When RhO(CH2CHCH2) adsorbed on Rh(211) is calculated with rev-vdW-DF2, the shortest Rh_ads–Rh_surf distance is 2.60 angstrom, the minimum adsorbate–surface C–Rh distance is 2.15 angstrom, the minimum adsorbate–surface H–Rh distance is 1.93 angstrom, the minimum adsorbate–surface O–Rh distance is 2.00 angstrom, the C-H bond length of the adsorbed species is 1.15 angstrom and the longest intra-adsorbate C-C bond length is 1.48 angstrom.